First-principles data

* 3C-carborundum (F-43m, No. 216), barium substitutional on carbon (Ba<sub>C</sub>): r2SCAN meta-GGA (remark: the spin is unsure) Ba local moment for q = +1 (PAW sphere) 0.01 Bohr magnetons